Substitutional Co on the Ga site (CoGa) in α-gallium(III) oxide in R-3c was studied in HSE06 hybrid DFT (remark: this charge state isn't settled), where its nearest-neighbour Co–O distance, charge state -1 equals 2.00 Å and its Co displacement from the ideal lattice site, charge state -1 equals 0.05 Å.